Calculated properties

## Hg3STe2 (space group P3m1)
PBE+D3 results
remark: doubtful
elastic constant C44: 8.78 GPa
Poisson's ratio (Hill average): 0.382
longitudinal speed of sound in a polycrystal: 2.727 km/s
transverse speed of sound in a polycrystal: 1.193 km/s
elastic Debye temperature: 125.9 K